| formula | space group | case | method | average outward displacement of the defect's nearest neighbors [Å] | maximum atomic displacement in the host lattice [Å] |
|---|---|---|---|---|---|
| BaRu2P2 | I4/mmm, tetragonal | neutral phosphorus vacancy (V(P)), periodic cell with 25 atoms | GGA-PBEsol | 0.007 | 0.040 |
| Cu2CdGeTe4 | C2, monoclinic | neutral germanium antisite on the tellurium site (Ge(Te)) (site 2 of 2), 32-atom simulation cell, +0.75% equibiaxial strain parallel to (110) | GGA-PBE | -0.170 | 0.300 |
| spinel MgSc2S4 | - | neutral scandium antisite on the magnesium site (Sc(Mg)), periodic cell with 28 atoms | r2SCAN meta-GGA | 0.002 | 0.046 |
| Zr3Fe4Sb2 | P31m | neutral Zr-on-Fe antisite (9-fold site), 27-atom cell | GGA-PBEsol | 0.197 | 0.311 |
| In4P2AsSb | Pmm2 | neutral As-on-P antisite, 32-atom cell | GGA-PBEsol | 0.067 | 0.072 |
| SrCa3Hg2Sn2 | P-4m2, tetragonal | neutral calcium antisite on the mercury site (Ca(Hg)), periodic cell with 32 atoms | GGA-PBE | 0.031 | 0.189 |
| SnGeSi4 | Imm2 | neutral Si vacancy (next to 2 Si and 2 Sn), 30-atom cell | GGA-PBE | -0.452 | 1.847 |
| TiPt3SSe7 | P3m1 | neutral Se vacancy (site 5 of 7), 36-atom cell | PBE+D3(BJ) | 0.374 | 0.397 |